First-principles data

rVV10 gives a neutral Zn-site vacancy (site 4 of 5) in CdZn5S5Se in Cm (36-atom supercell, referenced to the pure elements) (remark: doubtful: it includes the strain energy of another functional's geometry) a defect formation energy of 3.78 eV. DFT-HSE06 predicts that a neutral Cu antisite on the Zn site in Cu7Zn intermetallic in Fm-3m (Cu-rich limit, 32-atom supercell) (remark: doubtful: it includes the strain energy of another functional's geometry) has a defect formation energy of -0.05 eV. DFT (LDA) predicts that a neutral O vacancy (4-fold site) in Li2SiO3 in Cmc21 (36-atom cell, from the pure elements) (remark: doubtful: it includes the strain energy of another functional's geometry) has a defect formation energy of 6.31 eV. DFT-HSE06 predicts that a neutral K-site vacancy in potassium hexafluoropalladate(IV) (K2PdF6) in P-3m1 (27-atom supercell, referenced to the pure elements) (remark: doubtful: it includes the strain energy of another functional's geometry) has a defect formation energy of 7.49 eV. DFT-r2SCAN predicts that a neutral Co-site vacancy (next to 4 Co and 8 Ni) in Co2Ni3Cu2 intermetallic in I4mm (35-atom supercell, referenced to the pure elements) has a defect formation energy of 1.75 eV. DFT-PBEsol gives a neutral Ag-site vacancy in LaAgGa6 intermetallic in P4/mmm (32-atom supercell, referenced to the pure elements) a defect formation energy of 0.44 eV. r2SCAN+rVV10 predicts that a neutral W-site vacancy in 2H-tungsten ditelluride in P63/mmc (Te-rich limit, 24-atom supercell) has a defect formation energy of 2.36 eV. DFT-HSE06 predicts that a neutral Nb vacancy (site 2 of 4) in ZrTaNb4N6 in P3m1 (48-atom cell, from the pure elements) (remark: doubtful: it includes the strain energy of another functional's geometry) has a defect formation energy of 2.88 eV. OFR2 gives a neutral Mo-site vacancy in Mo2Al intermetallic in P-3m1 (Al-rich limit, 27-atom supercell) (remark: doubtful: it includes the strain energy of another functional's geometry) a defect formation energy of 2.01 eV. AM05 predicts that a neutral Li interstitial in LiBa3Ru2O9 in P-3m1 (30-atom cell, from the pure elements) (remark: doubtful: it includes the strain energy of another functional's geometry) has a defect formation energy of -1.14 eV. DFT-PBEsol gives a neutral Ti-site vacancy in zirconium titanium tantalum germanide (ZrTi2TaGe2) in P4mm (24-atom supercell, referenced to the pure elements) a defect formation energy of 1.97 eV. DFT-r2SCAN predicts that a neutral Au vacancy (next to 6 Bi and 2 Rh) in RhAu2Bi4 in C2/m (28-atom cell, from the pure elements) has a defect formation energy of 0.47 eV. HSE06+D3(BJ) predicts that a neutral O-site vacancy (site 3 of 3) in barium diselenite (BaSe2O5) in C2/c (32-atom supercell, referenced to the pure elements) (remark: doubtful: it includes the strain energy of another functional's geometry) has a defect formation energy of 2.57 eV. DFT-PBEsol gives a neutral La antisite on the Na site (site 2 of 2) in sodium lanthanum thallium iodide (Na2LaTlI6) in R3 (30-atom supercell, referenced to the pure elements) a defect formation energy of 0.95 eV. r2SCAN+rVV10 predicts that a neutral Ta vacancy (6-fold site) in Ta6CoC3S6 in C2/m (32-atom cell, from the pure elements) (remark: doubtful: it includes the strain energy of another functional's geometry) has a defect formation energy of 4.91 eV. r2SCAN+D4 gives a neutral S-site vacancy (2-fold site) in In2Ga3P3S3 in Pm (33-atom supercell, referenced to the pure elements) (remark: doubtful: it includes the strain energy of another functional's geometry) a defect formation energy of 1.56 eV. DFT-PBEsol predicts that a neutral Te-site vacancy in Zr2N2Te in P-3m1 (30-atom supercell, referenced to the pure elements) has a defect formation energy of 2.16 eV. BEEF-vdW gives a neutral C-site vacancy in chromium gallium carbide (Cr3GaC2) in P63/mmc (48-atom supercell, referenced to the pure elements) (remark: doubtful: it includes the strain energy of another functional's geometry) a defect formation energy of 0.68 eV. DFT-HSE06 gives a neutral Sr-on-Pt antisite (12-fold site) in SrPt3P in Pm (30-atom cell, from the pure elements) (remark: doubtful: it includes the strain energy of another functional's geometry) a defect formation energy of 0.76 eV. PET-OMat-S (machine-learned potential) predicts that a neutral Fe-on-Nb antisite in Nb2V3Fe in P63/mmc (36-atom cell, from the pure elements) has a defect formation energy of 1.29 eV. PET-OMat-S (machine-learned potential) predicts that a neutral Zn-site vacancy in cobalt nickel zinc germanide (CoNiZnGe) in F-43m (32-atom supercell, referenced to the pure elements) has a defect formation energy of 0.61 eV. DFT-PBEsol predicts that a neutral S-site vacancy (next to 1 Hg and 3 Zn) in ordered Hg0.5Zn0.5S in R3m (28-atom supercell, referenced to the pure elements) (remark: doubtful: two programs disagree under PBEsol) has a defect formation energy of 2.03 eV. MACE-MPA-0 (machine-learned potential) predicts that a neutral Co vacancy (next to 1 Co, 2 Fe, 7 Ni and 2 Pd) in Fe3Co3PdNi9 in Pm (32-atom cell, from the pure elements) has a defect formation energy of 1.13 eV. DFT-r2SCAN predicts that a neutral Eu-site vacancy in LiEuPSe4 in Ama2 (28-atom supercell, referenced to the pure elements) has a defect formation energy of 5.23 eV.